{"compound": "yttrium niobium aluminum carbide Y₂Nb₄Al₃C₃", "space_group": "C2/c, #15", "method": "r2SCAN meta-GGA", "mean Bader basin volume (Y) [Å³]": 15.1, "mean Bader basin volume (Nb) [Å³]": 15.2, "mean Bader basin volume (Al) [Å³]": 21.7, "mean Bader basin volume (C) [Å³]": 12.9}
{"compound": "CrNi2Cu", "space_group": "P4/mmm", "method": "r2SCAN meta-GGA", "mean Bader basin volume (Cr) [Å³]": 10.2, "mean Bader basin volume (Ni) [Å³]": 11.8, "mean Bader basin volume (Cu) [Å³]": 11.0}
{"compound": "GaMo4S8", "space_group": "R3m", "method": "r2SCAN meta-GGA", "mean Bader basin volume (Ga) [Å³]": 12.6, "mean Bader basin volume (Mo) [Å³]": 12.8, "mean Bader basin volume (S) [Å³]": 21.3}
{"compound": "orthorhombic holmium cobaltite", "method": "r2SCAN+U", "mean Bader basin volume (Ho) [Å³]": 12.0, "mean Bader basin volume (Co) [Å³]": 7.1, "mean Bader basin volume (O) [Å³]": 10.5}